DFT results

With PET-OMAD-S (machine-learned potential), we obtain for a zirconium atom occupying a niobium lattice site (Zr(Nb)) in Ti3Nb2Ru5 in P-1 (1 in 6) a ΔE_sub of -0.77 eV. With PBEsol, we obtain for a calcium atom occupying a strontium lattice site (Ca(Sr)) in Sr2HfAlO6 in Fm-3m (1 in 8) a ΔE_sub of 0.40 eV.